Computed values

| Formula | System | Functional | Remark | Energy relative to 0.375 perovskite BaTiO3 + 0.625 perovskite CaTiO3 [meV per formula unit] |
|---|---|---|---|---|
| perovskite-phase BaTiO3 with Ca occupying 5 of the Ba sites in 8 formula units | single SQS, relaxed to zero stress | DFT-LDA | not checked against measurements; the perovskite cell's tilts and polarity may come from its cation order | 173.3 |